- Ta self-diffusion along the Σ7 (321)[-111] symmetric tilt grain boundary in bcc Ta: DFT (r2SCAN) (remark: this method missed its lab check) energy required to form a Ta vacancy 1.50 eV